Simulation summary

At the PET-MAD-S 1.6 (machine-learned potential) level, Hf2TaNbSi2 [Pma2] (2 + 2 superlattice) shows a formation enthalpy of -0.7 eV atom⁻¹.
According to TPSS, lanthanum lutetium oxide [P2/m] (1 + 1 superlattice) (remark: doubtful: it includes the strain energy of another functional's geometry) has a formation enthalpy of -3.5 eV atom⁻¹.
According to MACE-MPA-0 (machine-learned potential), NbWIr$_{6}$ [P$\bar{6}$m2] (1 + 1 superlattice) has a formation enthalpy of -0.4 eV atom⁻¹.
According to r2SCAN, BaSrAu$_{2}$Si$_{2}$ [P$\bar{6}$m2] (3 + 3 superlattice) has a formation enthalpy of -0.7 eV atom⁻¹.